{"compound": "MgBaTe2O7", "space_group": "Ama2", "system": "F substituting for O, 8c position, (x, y, z) = (0.01, 0.34, 0.81), growth chemical potentials minimizing the defect's E_form", "method": "r2SCAN with HSE06 band edges", "formation energy with Fermi level at valence band top (charge +1) [eV]": -1.75, "formation energy with Fermi level at valence band top (charge 0) [eV]": 1.25, "formation energy with Fermi level at valence band top (charge -1) [eV]": 3.55}